Calculated properties

orthorhombic Sr₂HfTe₄ in Pbam was studied in HSE06, where its calculated largest energy gap near the Fermi level equals 1.069 eV and its calculated highest occupied to lowest unoccupied eigenvalue gap equals 1.069 eV. Within PBEsol, a (101̄0) slab of C14 HfFe₂ (12.6 Å film) is found to have a γ_surf of 2.77 J/m². monoclinic Mg₂OsRuO₈ in P2 was studied in SOGGA (remark: doubtful: it includes the strain energy of another functional's geometry), where its heat of formation equals -1.52 eV atom⁻¹. A (101̄0) slab of hexagonal Sc₃Ru₂PdIn₃ in P6̄2m (19.8 Å film) was studied in r2SCAN, where its γ_surf equals 1.40 J/m². Within MACE-MPA-0 (machine-learned potential), orthorhombic Fe₃PtNi₄ in Cmmm is found to have a G_Hill of 82.75 GPa, a Young's modulus (Voigt–Reuss–Hill average) of 217.7 GPa, a frequency of the highest optical mode at Γ in the computed cell of 246.7 cm-1, a Poisson's ratio νH in the Hill approximation of 0.315, an aggregate compressional wave velocity VP of 5.445 km/s and a transverse sound velocity vt of the polycrystalline aggregate of 2.828 km/s. Within r²SCAN+SOC, a (100) slab of orthorhombic Zr₃SiO in Cmcm (5.2 Å film) is found to have a work function φ of 3.27 eV. Within r2SCAN, neutral V_{Nb} in tetragonal Nb₂Cr in I4/mmm (27-atom cell, Nb-rich) is found to have an energy of formation of 3.68 eV. Neutral Vac_{Mo} (next to 1 V and 7 W) in orthorhombic VW₅Mo₆ in Immm (24-atom cell, from the pure elements) was studied in MACE-MPA-0 (machine-learned potential), where its energy of formation equals 3.61 eV. Within r2SCAN, a neutral Rh-on-Cu antisite in RhPdCuIn in F-43m (32-atom cell) is found to have a density of states within about 0.4 eV of the Fermi energy of 0.504 states/eV per atom. Within HSE06, neutral Vac_{Mo} (site 3 of 3) in monoclinic V₂W₅Mo₅ in C2/m (36-atom cell, from the pure elements) (remark: doubtful: it includes the strain energy of another functional's geometry) is found to have an energy of formation of 4.57 eV. Within HSE06, a (010) slab of triclinic Pd₁₃Ni₂ in P1̄ (12.6 Å film) is found to have a work function φ of 4.69 eV. monoclinic Ta₂PtPd₄ in C2/m was studied in r2SCAN, where its closest atom–atom distance equals 2.715 angstrom.